Computed values

Compound, System, Theory, Remark, Transition level above valence band of In0.5Ga0.5As (+1/0) [eV]
O on As's site with added H near the interface of Al2O3 on As-terminated In0.5Ga0.5As(001), "4.4 Å into the In0.5Ga0.5As from interface 1, the upper As-terminated (001) face of In0.5Ga0.5As against Al2O3", r²SCAN, one site in one model; one charge is only metastable; the same calculation in HSE06 missed its lab check, -0.11